DFT results

When gaseous MgCl(SH) (name: chloro(sulfanyl)magnesium) is calculated with binary-encounter-Bethe (BEB) theory on Hartree-Fock orbitals with an ωB97M-V threshold (remark: not checked against measurements), the total electron-impact ionization cross section at 70 eV is 9.86 Å², the total electron-impact ionization cross section at 100 eV is 9.16 Å², the total electron-impact ionization cross section at 200 eV is 6.79 Å², the total electron-impact ionization cross section at 500 eV is 3.77 Å² and the total electron-impact ionization cross section at 1000 eV is 2.23 Å².
When gaseous GeEt3Cl (name: chlorotriethylgermane) is calculated with binary-encounter-Bethe (BEB) theory on Hartree-Fock orbitals with an ωB97M-V threshold (remark: not checked against measurements), the total electron-impact ionization cross section at 70 eV is 23.0 Å², the total electron-impact ionization cross section at 100 eV is 22.2 Å², the total electron-impact ionization cross section at 200 eV is 17.3 Å², the total electron-impact ionization cross section at 500 eV is 9.98 Å² and the total electron-impact ionization cross section at 1000 eV is 6.01 Å².
We ran binary-encounter-Bethe (BEB) theory on Hartree-Fock orbitals with an ωB97M-V threshold on gaseous VO(OiPr) (name: isopropoxooxovanadium) (remark: not checked against measurements; its ionization threshold is unsure; Hartree-Fock's electronic state may differ from DFT's) and found that its total electron-impact ionization cross section at 70 eV is 14.3 Å², its total electron-impact ionization cross section at 100 eV is 14.3 Å², its total electron-impact ionization cross section at 200 eV is 11.9 Å², its total electron-impact ionization cross section at 500 eV is 7.26 Å² and its total electron-impact ionization cross section at 1000 eV is 4.48 Å².
We ran binary-encounter-Bethe (BEB) theory on Hartree-Fock orbitals with an ωB97M-V threshold on gaseous IrOBr4 (name: tetrabromooxoiridium) (remark: not checked against measurements; its ionization threshold is unsure; Hartree-Fock's electronic state may differ from DFT's) and found that its total electron-impact ionization cross section at 70 eV is 20.4 Å², its total electron-impact ionization cross section at 100 eV is 19.5 Å², its total electron-impact ionization cross section at 200 eV is 15.2 Å², its total electron-impact ionization cross section at 500 eV is 8.81 Å² and its total electron-impact ionization cross section at 1000 eV is 5.32 Å².